Simulation summary

At the revTPSS level, the (010) surface of orthorhombic CsPbBr3 (space group Pnma) (9.1 Å film) (remark: doubtful: it includes the strain energy of another functional's geometry) shows a surface energy σ of 0.15 J/m^2.
At the r2SCAN level, the rock-salt tin selenide (110) surface (space group Fm3̄m, #225) (t_film = 14.7 Å) shows a surface energy σ of 0.34 J/m^2.